DFT results

Task: estimate the DFT-HSE06 result for orthorhombic CaMgTi₄O₁₀ in Amm2, #38.
Answer: volume per atom 13.9 Å^3/atom